Computed values

compound & space group & method & hyperbolic window width [eV] & mean imaginary part of the interband dielectric function from 800 to 2500 nm \\
\hline
HfAg2Zn3 & P6/mmm, no. 191 & r²SCAN & 0.00 & 45 \\